At the DD-PBE0 level, an interstitial O2 molecule in amorphous Ga-Zn oxide (Ga:Zn = 1:1) (remark: a learned potential made the glass; not checked against measurements, and a related check on crystals missed) shows a standard deviation over sites beside voids of the transition level (0/-2) of 0.15 eV, a standard deviation over sites beside voids of the transition level (0/-1) of 0.27 eV and a standard deviation over sites beside voids of the transition level (-1/-2) of 0.30 eV.